Simulation summary

gaseous GaC5H15N2 in the saturated vapor over solid Ga2(NMe2)4(Me)2, molecular crystal, space group P21/c, 4 formula units per primitive cell, an ordered model of a disordered crystal by rev-vdW-DF2 (remark: this method missed its lab check on differences between like compounds; melting and decomposition are ignored; this method overstates metal-organics' vapor pressures, on average over tenfold; this functional's sublimation energies depend on the pseudopotentials) → mole fraction in the saturated vapor at a total pressure of 1 Torr 6.7e-05
gaseous BiI3 in the saturated vapor over solid BiI3, layered structure, space group R-3, 2 formula units per primitive cell by r2SCAN+rVV10//rev-vdW-DF2 (remark: the same calculation in rev-vdW-DF2 missed its lab check on differences between like compounds; melting and decomposition are ignored) → mole fraction in the saturated vapor at a total pressure of 1 Torr 1
gaseous Ga2(C8H15N2)2(Et)4 in the saturated vapor over solid Ga2(C8H15N2)2(Et)4 (C8H15N2 has SMILES CCC(C)N=C1CCC[N-]1), molecular crystal, space group P21/c, 2 formula units per primitive cell, hypothetical packing copied from the Al analogue by rev-vdW-DF2 (remark: this method missed its lab check on differences between like compounds; melting and decomposition are ignored; this method overstates metal-organics' vapor pressures, on average over tenfold; this functional's sublimation energies depend on the pseudopotentials) → mole fraction in the saturated vapor at a total pressure of 1 Torr 2e-06
gaseous InC4H12NO in the saturated vapor over solid In2(C2H6NO)2(Me)4 (C2H6NO has SMILES CN(C)[O-]), molecular crystal, space group P21/c, 2 formula units per primitive cell, hypothetical packing copied from the Ga analogue by PBE0-D4//rev-vdW-DF2 (remark: the same calculation in rev-vdW-DF2 missed its lab check on differences between like compounds; melting and decomposition are ignored; this method overstates metal-organics' vapor pressures, on average over tenfold; the real compound may be bridged, and far less volatile) → mole fraction in the saturated vapor at a total pressure of 1 Torr 7.2e-06